Calculated properties

We ran r²SCAN molecular dynamics on one impact of a neutral 25 eV Ar atom on bare monoclinic HfO2(-111) (incident at 30° from the normal, on a line that passes 0.55 Å from Hf 1.2 Å below the top and 1.68 Å from O 0.6 Å below the top, slab at 0 K, depths below the host's highest atom, negative above it) (remark: one trajectory, not a mean) and found that its slab KE at t = 121.5 fs is 4.17 eV.
We ran r²SCAN molecular dynamics on one impact of a neutral 50 eV Ar atom on Si(111), with one H on each top Si atom, after 7.8 exchanges per nm² of H for Cl (incident along the normal, on a line that passes 1.72 Å from Cl 2.1 Å above the top and 1.72 Å from Si at the top, slab at 0 K, depths below the host's highest atom, negative above it) (remark: one trajectory, not a mean) and found that its slab KE at t = 0.8 fs is 0.00 eV, its slab KE at t = 5 fs is 0.00 eV, its slab KE at t = 9.2 fs is 0.00 eV, its slab KE at t = 13.5 fs is 0.06 eV, its slab KE at t = 17.9 fs is 0.69 eV and its slab KE at t = 22.5 fs is 2.78 eV.